DFT results

LAK on r2SCAN geometries predicts that an O atom (bonded to 1 In and 2 Ga; 3.09 Å from the defect) at interstitial H (charge -1; as a hydroxyl; nearest metals Ga at 2.4 Å, Ga at 2.5 Å, Zn at 2.5 Å, Ga at 2.6 Å and In at 2.7 Å) in a-InGaZnO₄ obtained at a quenching rate of 3 K ps⁻¹ (remark: such values missed their lab check; a learned potential made the glass; metals trap two of the electrons, and in HSE06 such forms are almost never as stable as charge +1; includes a lasting rearrangement of the glass) has a ¹⁷O quadrupolar coupling constant C_Q of 4.71 MHz.